Calculated properties

perovskite BaZrO3 with 1 Ga for Zr and 1 Ta for Zr in 8 formula units, lowest arrangement found, stress-free, space group P4/m, pseudocubic axes a ≤ b ≤ c by r2SCAN+rVV10 (remark: this method missed its lab check; its symmetry isn't settled) => soft-mode frequency along a 121 cm-1, soft-mode frequency along b 118 cm-1, soft-mode frequency along c 118 cm-1, soft-mode share of the ionic permittivity along a 0.53, soft-mode share of the ionic permittivity along b 0.28, soft-mode share of the ionic permittivity along c 0.28